DFT results

[r²SCAN] NaBrCl4 [P4/mbm]: formation energy = -0.66 eV atom⁻¹
[r²SCAN+rVV10] CaMgCd4Sb4 [P-3m1]: formation energy = -0.38 eV atom⁻¹
[r²SCAN] LiDyTi2O6 [R3]: formation energy = -3.32 eV atom⁻¹
[r²SCAN] Li4Y3Si4 [Immm]: formation energy = -0.61 eV atom⁻¹
[GGA-PBE] Sr2Mg [I4/mmm]: formation energy = -0.04 eV atom⁻¹
[r²SCAN] ScTiAl2 [I4/mmm]: formation energy = -0.45 eV atom⁻¹
[GGA-PBE] LiGeF3 [P63mc]: formation energy = -2.44 eV atom⁻¹
[r²SCAN] CuInSn2P4 [I-4]: formation energy = -0.19 eV atom⁻¹
[r²SCAN+rVV10] Sc2SnC MAX phase: formation energy = -0.82 eV atom⁻¹
[r²SCAN] LiLuO2 [I41/amd]: formation energy = -3.16 eV atom⁻¹
[GGA-PBEsol] Li2ZnAl2O5 [P21]: formation energy = -2.47 eV atom⁻¹
[r²SCAN+rVV10] Pd2AuTe3Se3 [R3]: formation energy = -0.23 eV atom⁻¹
[r²SCAN] calcium nitride bromide [R-3m]: formation energy = -1.64 eV atom⁻¹
[r²SCAN] CaPd2Si2 [I4/mmm]: formation energy = -0.81 eV atom⁻¹
[r²SCAN] KCu2Te2 [I4/mmm]: formation energy = -0.50 eV atom⁻¹
[r²SCAN] TaNb2SnH [Ama2]: formation energy = -0.26 eV atom⁻¹
[r²SCAN] BiAl(BO3)2 [R-3c]: formation energy = -2.47 eV atom⁻¹
[r²SCAN+rVV10] beryllium azide [P42/m]: formation energy = 0.14 eV atom⁻¹
[GGA-PBEsol] ScCoCuAl5 [I4mm]: formation energy = -0.43 eV atom⁻¹
[GGA-PBEsol] Nb2ZnN [P63/mmc]: formation energy = -0.67 eV atom⁻¹
[r²SCAN] RuRh3As12 [R-3]: formation energy = -0.44 eV atom⁻¹
[r²SCAN+rVV10] Hg2SiTe4 [I-4]: formation energy = -0.15 eV atom⁻¹
[r²SCAN] bismuth diselenide [C2/m]: formation energy = -0.33 eV atom⁻¹
[r²SCAN+D4] CCl4 [I-43m]: formation energy = -0.28 eV atom⁻¹